HfWGeSi3 (space group P4mm, #99) was studied in GGA-PBEsol (remark: without LO-TO splitting), where its highest zone-center phonon equals 355 cm⁻¹.

Within HSE, TaPt (space group P4/nmm, #129) ((100)-plane biaxial strain: +1.5%) (remark: without LO-TO splitting) is found to have a highest zone-center phonon of 189 cm⁻¹.

Within GGA-PBEsol, La4NiPt3Si4 (space group C2) (at 1.5 GPa) (remark: without LO-TO splitting) is found to have a highest zone-center phonon of 351 cm⁻¹.

Within r²SCAN, In7As2Sb5 (space group R3m) (remark: without LO-TO splitting) is found to have a highest zone-center phonon of 210 cm⁻¹.

Ga3Al2BAs6 (space group P3m1, #156) ((0001) biaxial strain, ε_∥ = +1.6%, ε_⊥ = 0) was studied in HSE (remark: without LO-TO splitting), where its highest zone-center phonon equals 646 cm⁻¹.

Within GGA-PBEsol, Zr3TiBi2As2 (space group P3m1) (on the lattice of Zr3TiBi2P2) (remark: without LO-TO splitting) is found to have a highest zone-center phonon of 308 cm⁻¹.

Ra2LaOsO6 (space group Fm-3m, #225) was studied in r²SCAN (remark: not the ground state; without LO-TO splitting), where its highest zone-center phonon equals 763 cm⁻¹.

Within GGA-PBEsol, Ga5AlP6 (space group P31m) (remark: without LO-TO splitting) is found to have a highest zone-center phonon of 430 cm⁻¹.

Within GGA-PBEsol, ordered GeS0.2Te0.8 (space group R3m, #160) (remark: doubtful: it relaxed to a cell whose proportions differ from the given one's by over 8%; without LO-TO splitting) is found to have a highest zone-center phonon of 281 cm⁻¹.

Within SevenNet-l3i5 (machine-learned potential), Cd2Hg2Se3Te (space group P3m1) (remark: without LO-TO splitting) is found to have a highest zone-center phonon of 176 cm⁻¹.

FrK3I4 (space group Cmmm, #65) was studied in r²SCAN (remark: without LO-TO splitting), where its highest zone-center phonon equals 118 cm⁻¹.

Within DFT-LDA, ScNi4Cu (space group F-43m, #216) (at p = 6 GPa) (remark: without LO-TO splitting) is found to have a highest zone-center phonon of 453 cm⁻¹.

Within PET-OMat-S+D3(BJ) (machine-learned potential), HfSn4S6Se4 (space group P3m1) (-0.75% biaxial strain in the (0001) plane) (remark: without LO-TO splitting) is found to have a highest zone-center phonon of 351 cm⁻¹.

SrMg2Y (space group P4/mmm, #123) was studied in vdW-DF3-opt2 (remark: without LO-TO splitting), where its highest zone-center phonon equals 199 cm⁻¹.

Within MACE-MPA-0 (machine-learned potential), V3W5 (space group P4/mmm, #123) (remark: without LO-TO splitting) is found to have a highest zone-center phonon of 293 cm⁻¹.

TaPt2Ag (space group I4/mmm, #139) (at the lattice parameters of HfPt2Ag) was studied in HSE (remark: without LO-TO splitting), where its highest zone-center phonon equals 172 cm⁻¹.